Simulation summary

1. BeCu$_{12}$La (Fm$\bar{3}$c): r2SCAN interband ε2 (0.5 eV) 118, interband ε2 (0.75 eV) 70, interband ε2 (1 eV) 38, interband ε2 (1.25 eV) 27, interband ε2 (1.5 eV) 22, interband ε2 (2 eV) 11
2. Sr2NiSbO6 (C2/m): r²SCAN+U nearest neighbours (Ni–O) 1.93 Å, nearest neighbours (Sb–O) 1.95 Å, nearest neighbours (Sr–O) 2.53 Å